DFT results

NbMnPt14 (P4/mmm), neutral Pt vacancy (site 3 of 5), 32-atom cell / PBEsol (remark: doubtful) / net spin magnetic moment per cell: 7.602 Bohr magnetons
KTcO₃ (001) surface (P2₁/m), film thickness 6.5 Å / BEEF-vdW / EA: 2.84 eV
ordered Cd₀.₅Mg₀.₁₂₅Zn₀.₃₇₅O (P1) / MACE-MPA-0 (machine-learned potential) / GH: 28.10 GPa / isotropic Young's modulus in the Voigt–Reuss–Hill (VRH) scheme: 77.44 GPa / highest Γ-point phonon frequency of the simulation cell: 509.8 cm-1 / alloy formation enthalpy from the Cm parent compounds CdZnO₂ and CdMgO₂: -1.588 meV atom⁻¹ / νH: 0.378 / isotropic aggregate VP: 5.005 km s⁻¹
Zr₃C₂N, (101̄0)-oriented slab, film thickness ~8 Å, {211}-oriented with respect to the parent cubic axes, B in place of the outermost C / PBEsol / DOS near EF (about ±0.2 eV): 0.546 states/eV per atom